Calculated properties

An O atom (in C9H21O3Ti; bonded to C and Ti) of reacted Ti(OiPr)4 (split into C9H21O3Ti (on O and Zr) and C3H7O (on Zr)) on pristine monoclinic ZrO2(-111) (surface concentration Γ = 0.56 nm⁻²) was studied in r²SCAN on r²SCAN+rVV10 geometries (remark: other products may be lower), where its ground-state QTAIM charge of O equals -1.13 e, its final-state Bader charge of O, including the core-hole charge equals -0.70 e and its Bader electrons gained by the adsorbate upon core-hole creation (overestimates the charge transfer) equals 0.27.

A surface O atom (bonded to H and 2 Hf, and to Hf of the adsorbate; donating an H bond to O; 0.5 Å below the adsorbate-free surface's top heavy atom) beside intact adsorbed HfCl4 on hydroxylated monoclinic HfO2(001), with 7.6 bridging OH per nm² (coverage 0.95 per nm²) was studied in r²SCAN on r²SCAN+rVV10 geometries (remark: partly dissociated, with a bond stretched by over 18%), where its ground-state QTAIM charge of O equals -1.34 e and its final-state Bader charge of O, including the core-hole charge equals -1.06 e.

Within r²SCAN on r²SCAN+rVV10 geometries, a surface O atom (bonded to 3 La; 1.0 Å below the adsorbate-free surface's top heavy atom) beside the adsorbed product of the step O-H* + ZnEt2 → O-ZnEt* + C2H6 on hydroxylated (0001) surface of hexagonal La2O3 with 10.0 OH groups per nm² (surface concentration Γ = 0.83 nm⁻²) (remark: one of several forms of this termination; the surface is metastable, as it has a lower form; the product may have lower forms; a little less sure, as it converged slowly) is found to have a final-state Bader charge of O, including the core-hole charge of -0.82 e.